Calculated properties

formula  symmetry  theory  formation energy [eV/atom]
L12 NiAu3  -  DFT-r2SCAN  0.12
Pd2SeBr2  I-4m2  DFT-r2SCAN  -0.42
Pt2Ga3  R-3m  r2SCAN+rVV10  -0.32
Zn2Be8PoTe9  P1  r2SCAN+rVV10  -0.43
MnZr(BO3)2  R-3  r2SCAN+U  -2.92
V2W7N10  Pmm2  DFT-r2SCAN  -0.59
Th3Te  P4/nmm  DFT-r2SCAN  -0.45
MnP2O7  Cmcm  r2SCAN+U  -2.23